First-principles data

1. In4PAsN2 (P-42m, no. 111): DFT-PBEsol GH 31.03 GPa, VRH Young's modulus 83.17 GPa, second-order elastic constant C11 119.2 GPa, second-order elastic constant C12 71.56 GPa, second-order elastic constant C13 72.77 GPa, second-order elastic constant C33 109.0 GPa
2. Ru3W (Pm-3m, no. 221): TM (remark: doubtful: it includes the strain energy of another functional's geometry) ΔE (vs. P63/mmc phase) 38.91 meV per atom